Calculated properties

| Compound | System | Theory | Remark | Result |
|---|---|---|---|---|
| BCl₃ adsorption on the bare tetragonal-phase SrTiO₃(001) slab, TiO₂ termination | coverage 0.83 per nm², intact | HSE06-D3//r2SCAN+rVV10 | not checked against measurements; the real surface's reconstruction is left out | adsorption energy (negative if bound) -2.87 eV |
| Rh(C₂H₄)₂(O2C5H7) adsorbed on Si-precovered Rh(211) at 4.5 Si nm⁻² | 1.78 nm² cell, acac: acetylacetonate | r2SCAN+rVV10//rev-vdW-DF2 | the same calculation in rev-vdW-DF2 missed its lab check on clean surfaces; the slab's lower magnetic state isn't used | adsorption energy (negative if bound) -3.77 eV |
| Cl* on Ni-terminated delta-Ni₂Si(100), axes b < a < c, pre-covered by 7.6 O*/nm² | 1.05 nm² cell | rev-vdW-DF2 | this method missed its lab check on clean surfaces; the surface itself rearranges; the layer has a lower arrangement that the search missed; may include a further rebuilding of the surface | adsorption energy (negative if bound) -3.47 eV |
| aniline adsorbed on bare zinc-blende ZnS(110) | coverage 0.82 per nm², intact | r2SCAN+rVV10 | this method missed its lab check | adsorption energy (negative if bound) -1.32 eV |
| MoCp(CO)2(NO) adsorbed on Mo(110) precovered with 6.8 O per nm² | 1.75 nm² cell | optB88-vdW//rev-vdW-DF2 | the same calculation in rev-vdW-DF2 missed its lab check on clean surfaces; an adsorbed state may be short-lived | adsorption energy (negative if bound) -5.19 eV |
| CH4 adsorbed on Al-terminated Ni2Al3(10-11) | - | optB88-vdW//rev-vdW-DF2 | the same calculation in rev-vdW-DF2 missed its lab check | adsorption energy (negative if bound) -0.16 eV |
| cyclic surface species [CH(SiCl₃)CHCHCHCH] on the Si termination of Mo₅Si₃(110) | - | r2SCAN+rVV10//rev-vdW-DF2 | the same calculation in rev-vdW-DF2 missed its lab check | adsorption energy (negative if bound) -1.83 eV; formation energy (against HCl(g), SiH4(g), CH4(g) and H2(g)) 2.25 eV |
| SiCl₄ adsorbed on the N(CH₃)₂-precovered Si-terminated TaSi₂(101̄2) surface (3.9 N(CH₃)₂/nm²) | 1.53 nm² cell | optB88-vdW//rev-vdW-DF2 | the same calculation in rev-vdW-DF2 missed its lab check on clean surfaces | adsorption energy (negative if bound) -0.54 eV; change in adsorption energy from the clean surface (positive if weaker) -0.01 eV |
| Mo(CO)₆ adsorbed on bare hexagonal La₂O₃(0001) | coverage 0.83 per nm², intact | RPBE-D3//r2SCAN+rVV10 | not checked against measurements; a bond of the surface opens | adsorption energy (negative if bound) -0.27 eV |
| CoCp2 adsorbed on bare rutile TiO2(110) | coverage 0.87 per nm², intact | rev-vdW-DF2//r2SCAN+rVV10 | not checked against measurements; the gap nearly closes, so it's sensitive to the cell and method; depends on the slab's thickness | adsorption energy (negative if bound) -1.48 eV |
| OH on pristine WC(0001) with an outermost W layer | coverage 1.14 per nm², intact | r2SCAN+rVV10 | this method missed its lab check; at best metastable, as a reacted form is lower in r2SCAN+rVV10 | adsorption energy (negative if bound) -4.87 eV |
| CH₃CH₂I on I-precovered Ru(0001) (4.9 I/nm²) | 1.02 nm² cell | optB88-vdW//rev-vdW-DF2 | the same calculation in rev-vdW-DF2 missed its lab check on clean surfaces | adsorption energy (negative if bound) -0.76 eV; change in adsorption energy from the clean surface (positive if weaker) 0.63 eV |
| SiMe3(NMe2) adsorbed on Ge(111), with one H on each top Ge atom | coverage 0.80 per nm², intact | r2SCAN+rVV10 | not checked against measurements | adsorption energy (negative if bound) -0.41 eV |
| CO adsorbate on RuSi(110) in the CsCl structure, terminated by both Ru and Si, carrying 14.4 preadsorbed Si per nm² | 0.97 nm² cell | r2SCAN+rVV10//rev-vdW-DF2 | the same calculation in rev-vdW-DF2 missed its lab check on clean surfaces; an adsorbed state may be short-lived | adsorption energy (negative if bound) -0.59 eV; change in adsorption energy from the clean surface (positive if weaker) 1.28 eV |
| Si(OEt)4 adsorbed on hydroxylated bixbyite In2O3(111), with 3.4 bridging OH per nm² | coverage 0.56 per nm², intact | ωB97M-V//r2SCAN+rVV10 | not checked against measurements | adsorption energy (negative if bound) -2.08 eV |
| MoCl₅ on hydroxylated wurtzite ZnO(0001) (5.6 bridging OH/nm²) | coverage 0.92 per nm², intact | rev-vdW-DF2//r2SCAN+rVV10 | not checked against measurements; partly dissociated, with a bond stretched by over 18%; the slab has an unscreened polarization field; at best metastable, as a reacted form is lower in r2SCAN+rVV10; a bond of the surface opens | adsorption energy (negative if bound) -4.34 eV |